1. YSc2 in P-3m1, no. 164: r²SCAN+D3(BJ) DOS near E_F (about ±0.4 eV) 1.628 states/eV per atom
2. La4AgIn in P4/mmm, no. 123: optB86b-vdW DOS near E_F (about ±0.2 eV) 1.289 states/eV per atom
3. Mg2FeTaO6 in R3, no. 146: PBEsol (remark: not the ground state) largest local spin magnetic moment μ_spin 3.815 Bohr magnetons
4. indium sulfide (In2S3) in Cm, no. 8: HSE06+D3 a-axis lattice constant 6.697 Å, lattice constant b 3.786 Å, unit cell dimension c 9.485 Å, calculated density 4.666 g/cc, average nearest-neighbor distance 2.491 Å, ∠(a, c) of the conventional cell 105.3 deg; vs observed: In2S3 (I41/amd): density = 4.63 g/cm³